formula & symmetry & system & method & remark & result \\
\hline
silicon-I & - & zirconium interstitial defect (Zr$_\text{i}$), charge +2, spin 1, about C3v symmetry, nucleus: Si with 4 Si at 2.35 to 2.36 Å, 5.97 Å from the atom with the most spin, mean of 3 alike & PBEsol on HSE06 geometries & the isotropic part lacks core polarization & isotropic hyperfine constant a(²⁹Si) -6.90 MHz; ²⁹Si anisotropic hyperfine parameter b (with A∥ = a + 2b) -0.36 MHz \\
bare (001)-oriented monoclinic WO$_3$ surface & - & ordered monolayer of the phosphonic acid C10H6F17O3P (R-PO(OH)2 → RPO3H* + H*, R = 1H,1H,2H,2H-perfluorodecyl, H* on a surface anion) & r2SCAN+rVV10 on rev-vdW-DF2 geometries & this kind of calculation missed its lab check; at one density or more, protons moved, so the layer isn't quite the equation's product & preferred areal density based on per-molecule energy (1.84 versus 3.69) 1.84 molecules/nm² \\
the reaction Al(N(CH3)2)2* + TiF4* → Al(N(CH3)2)2F* + TiF3* on Al-terminated Al3Ti(110) & - & - & r2SCAN+rVV10//rev-vdW-DF2 & this method puts whole depositions too far uphill; may include the slab's own magnetism & ΔE$_{rxn}$ (species adsorbed separately) 0.26 eV \\
α-quartz silica & - & nitrogen interstitial defect (N$_\text{i}$), lowest formation energy configuration for each q & HSE06 hybrid DFT & not checked against measurements & defect relaxation volume for q = 0 10.9 Å3 \\
the aqueous oxidation of the Ge-S bond of GeH2(OH)-SGeH3 (a cluster model of GeS2) by Br2 & - & 3 further explicit waters, etchant at 1 mol/L, multistep oxidation & ωB97M-V/C-PCM//B3LYP-D4 & this method missed its lab check; the vibrations don't confirm a saddle; B3LYP-D4 and ωB97M-V disagree, so the saddle may be misplaced & effective activation Gibbs energy at 25 °C (maximum rise above the lowest preceding minimum, reactants included) 41.1 kJ/mol; log10 of the Eyring rate constant per bond (s⁻¹) at 25 °C and 1 M etchant 5.6 \\
gas-phase DEA reaction Si(CF$_3$)F + e⁻ → Si(CF$_3$)⁻ + F & - & - & r2SCAN-D4//ωB97X-D3(BJ) & not checked against measurements & thermochemical threshold at 0 K 4.10 eV \\
Sn$_7$Ir$_5$ & I4mm, no. 107 & r2SCAN lattice parameters and atomic positions & HSE06 + Boltzmann transport with a constant mean free path & not checked against measurements & transverse orbital magnetoresistance Δρ/ρ at Bλ = 100 T nm (averaged over three axes) 0.73 %; transverse orbital magnetoresistance Δρ/ρ at Bλ = 1000 T nm (averaged over three axes) 15 %; longitudinal orbital MR ratio [ρ(B) − ρ(0)]/ρ(0) at Bℓ = 100 T nm, three-axis mean 0.35 %; longitudinal orbital MR ratio [ρ(B) − ρ(0)]/ρ(0) at Bℓ = 1000 T nm, three-axis mean 8.5 % \\
bare Mo(110) & - & reaction [C6H17N2Si]* + Mo(CO)6 → [C6H17N2Si]Mo(CO)5* + CO at a full inhibitor layer of bis(dimethylamino)dimethylsilane (bound by SiMe2(NMe2)2 → SiC6H17N2* + ½ H2; 2.0 per nm²), 1.54 nm² cell & optB88-vdW//r2SCAN+rVV10 & not checked against measurements; an unconfirmed saddle; other bonds change too & apparent activation energy relative to the separated reactants 1.42 eV; surface reaction barrier starting from the adsorbed state 2.08 eV \\
the gas-phase dissociative electron attachment e⁻ + MgH2 → MgH + H⁻ & - & - & B2GP-PLYP-D3(BJ)//ωB97X-D3(BJ) & not checked against measurements & thermochemical threshold at 0 K 2.36 eV \\
fragmentation of a free Rh(PH$_3$) molecule into PH$_3$⁺ + Rh⁻ by inelastic electron scattering & - & - & B2GP-PLYP-D3(BJ)//ωB97X-D3(BJ) & not checked against measurements; an atom's spin-orbit lowering may be too small & thermochemical threshold at 0 K 10.72 eV \\
asymmetric Σ9 (552)/($\bar{1}$$\bar{1}$2) grain boundary with tilt axis [1$\bar{1}$0] in face-centered cubic iridium & - & - & r2SCAN meta-GGA & - & largest cavity radius, center to nearest nucleus 2.12 Å \\
Pca2_1 Hf$_{0.5}$Zr$_{0.5}$O$_2$ (111) slab in vacuum (5 cation layers) & - & polar c axis, alternating Hf and Zr planes, under +3% biaxial strain, clean surfaces & r2SCAN+rVV10 & not checked against measurements & cation-plane spacing d(1–2), numbered inwards from the face at the positive end of the polarisation 2.814 Å; cation-plane spacing d(2–3), numbered inwards from the face at the positive end of the polarisation 2.871 Å; cation-plane spacing d(3–4), numbered inwards from the face at the positive end of the polarisation 2.847 Å; cation-plane spacing d(4–5), numbered inwards from the face at the positive end of the polarisation 2.820 Å \\
amorphous ternary oxide containing gallium and zinc in a mole ratio of 2 to 1 & - & Ga atom (bonded to 4 O; 3.25 Å from the defect) at interstitial H (charge -1; as H on metal; nearest metals Ga at 1.7 Å, Ga at 1.8 Å, Ga at 3.2 Å, Ga at 3.3 Å and Ga at 3.6 Å) & r2SCAN meta-GGA & not checked against measurements; a learned potential made the glass; usually not the lowest form at this charge; includes a lasting rearrangement of the glass; without the cell's charged background, about 0.2 eV higher per unit of positive charge; with the core hole its sign may differ & initial-state Ga 1s core-level binding energy shift relative to the Ga average in the defect-free film 0.18 eV; initial-state chemical shift of the Ga 1s XPS binding energy from the same atom's defect-free value 0.11 eV \\
amorphous In-Ga oxide (In:Ga = 1:5) & - & O atom (bonded to 1 In and 2 Ga at 1.86 to 2.10 Å), defect-free, quenched sample 1 & LAK on r2SCAN geometries & such values missed their lab check; a learned potential made the glass & oxygen-17 quadrupolar coupling C_Q 6.18 MHz \\
electron-impact cracking of InH$_2$(PH$_3$) gas to InH$_2$⁺ + PH$_3$ + 2e⁻ & - & - & B2GP-PLYP-D3(BJ)//ωB97X-D3(BJ) & not checked against measurements & thermochemical threshold at 0 K 7.03 eV \\
gaseous InF3(CO)⁻ & - & doublet, anion of: carbonyltrifluoroindium & ωB97X-D3(BJ) & the ion is at best metastable & centre-to-ligand In–F distance 2.003 Å; interatomic distance d(In-C) 2.309 Å; θ$_{min}$(C–In–F) 108 °; widest C–In–F angle 118 °; angle subtended at In by two F atoms 108 ° \\